{"formula": "a-Si₃N₄ slab terminated by NH₂ (4.3 nm⁻²) and NH (4.3 nm⁻²)", "case": "(2,4-dimethylpentadienyl)(ethylcyclopentadienyl)ruthenium adsorbed on a full inhibitor layer of acetylacetone (enol) (bound by Hacac + NH2* → C5H7O2* + NH3; 3.4 per nm²), 1.16 nm² slab cell, gas phase at 10 Pa", "xc": "transition-state theory on optB88-vdW//r²SCAN+rVV10", "remark": "not checked against measurements; one patch of a glass that a learned potential made; the slab has a lower form; with estimated vibrations", "log10 of the equilibrium fractional coverage by the intact molecule at 250 °C, ignoring reactions": -6.8}
{"formula": "non-crystalline SiO₂ with 4.1 surface OH groups per square nanometer", "case": "trimethylindium adsorbed, 1.45 nm² slab cell, gas phase at 10 Pa", "xc": "transition-state theory on HSE06-D3(BJ)//r²SCAN+rVV10", "remark": "not checked against measurements; one patch of a glass that a learned potential made; the slab has a lower form", "log10 of the equilibrium fractional coverage by the intact molecule at 250 °C, ignoring reactions": -7.1}
{"formula": "bare Ru(0001)", "case": "trichloro(cyclopentadienyl)hafnium adsorbed on a full inhibitor layer of acetylacetone (enol) (bound by Hacac → C5H7O2* + ½ H2; 2.5 per nm²), 1.57 nm² cell, gas at 10 Pa", "xc": "transition-state theory on rev-vdW-DF2//r²SCAN+rVV10", "remark": "not checked against measurements; with estimated vibrations", "log10 of the equilibrium fractional coverage by the intact molecule at 250 °C, ignoring reactions": -8.6}
{"formula": "pristine W(110)", "case": "butyltrihydroxysilane adsorbed, 1.13 nm² slab cell, gas phase at 10 Pa", "xc": "transition-state theory on optB88-vdW//r²SCAN+rVV10", "remark": "not checked against measurements; the adsorbed molecule has a nearly broken bond", "log10 of the equilibrium fractional coverage by the intact molecule at 250 °C, ignoring reactions": -0.1}